First-principles data

We ran optB88-vdW//rev-vdW-DF2 on the reaction Ru(EtCp)2* → Ru(EtCp)* + (EtCp)* on Ru(0001) precovered with 10.1 H per nm² (1.59 nm² cell) (remark: the same calculation in rev-vdW-DF2 missed its lab check on clean surfaces' barriers; the search may have missed a lower arrangement of the layer; any barrier to entering the layer is left out; DFT didn't follow the whole path) and found that its energy of the transition state relative to the gas-phase reactant is 0.25 eV.
When the reaction Mo((CH3)3CN)2(N(CH3)2)2* → Mo((CH3)3CN)2(CH3NCH2)(N(CH3)2)* + H* on Mo(110) precovered with 9.1 H per nm² (1.75 nm² cell) is calculated with RPBE//rev-vdW-DF2, the energy of the transition state relative to the gas-phase reactant is 0.65 eV and the energy of the transition state less that on the clean surface, both relative to the gas is 0.61 eV.